| crystal | symmetry | functional | Debye temperature from elastic wave velocities [K] | experiment |
|---|---|---|---|---|
| cubic Ba1 O1 | F-43m | PET-OMAD-S (machine-learned potential) | 89.82 | Ba1 O1 (rock salt, Fm-3m): Debye temperature 297 K (296 K, from elastic constants, Hill average of single-crystal constants) |
| Y2CuAl | P4/mmm | DFT-PBEsol | 327.2 | - |
| hexagonal Ba1 Pb1 Se2 | P6_3/mmc | DFT-PBEsol | 194.0 | - |
| MgZn2SbAs | C2/m | SevenNet-0 (machine-learned potential) | 174.6 | - |
| orthorhombic Ca2 In1 Ni2 | Immm | DFT-PBEsol | 283.8 | - |
| trigonal Be3 Cd3 S5 Se1 | P3m1 | DFT-PBEsol | 304.9 | - |
| orthorhombic Al1 As1 Ga2 P2 | Imm2 | GFN1-xTB (tight binding) | 360.7 | - |
| monoclinic Hf3 S8 Sr2 | C2/m | DFT-PBEsol | 230.0 | - |